Simulation summary

compound  space group  method  D(E) averaged from about 0.4 eV below to about 0.4 eV above EF [states/eV per atom]
La2YGa6  R-3m  WC  0.523
Ba2Ru3O10  C2/m  DFT (PBEsol)  0.580
Ta3Co  Pm-3n  r2SCAN meta-GGA  0.678
Rh5NiIn6  P2/m  vdW-DF3-opt1  0.438